Computed values

With PBEsol+D3(BJ), we obtain for rutile magnesium fluoride (P4₂/mnm, #136) a theoretical Eg of 6.88 eV. Experiment gives it a band gap of 12.2 eV.

With SCAN, we obtain for ordered Hf₀.₅ZrTi₀.₅SO₃ (C2, #5) a theoretical Eg of 1.56 eV.

Calculations on CdZn₂STe₂ (I-4m2, #119) with r²SCAN+D3(BJ)-ATM yield a theoretical Eg of 1.33 eV.

With rSCAN, we obtain for BeSiP₂ (Pmn2₁, #31) a theoretical Eg of 0.55 eV.